Calculated properties

Ge3SiO8 [C2] by PET-OMat-S (machine-learned potential) -> atomic volume 16 Å³ per atom